Computed values

| compound | case | functional | remark | reactive adsorption energy from the gas (negative if exothermic) [eV] |
|---|---|---|---|---|
| InMe3 adsorbed on Si(100)-(2×1), with one F on each dimer atom | coverage 0.85 per nm², reacted: split into InC2H6F (with F from the surface, unbound) and CH3 (on Si), 1 In-C bond opened | r2SCAN+rVV10 | not checked against measurements; other products may be lower | -1.72 |
| WCl5 adsorbed on dried amorphous SiO2, with strained, exposed Si and 1.4 free OH per nm² | coverage 0.69 per nm², reacted: its W on 1 O, 1 of its Cl on 1 Si, inserted into a surface bond, and in the surface 1 Si-O bond opened | RPBE-D3//r2SCAN+rVV10 | the same calculation in r2SCAN+rVV10 missed its lab check; one small patch, and a learned potential made the glass; the surface is metastable, as it has a lower form; other products may be lower | -1.81 |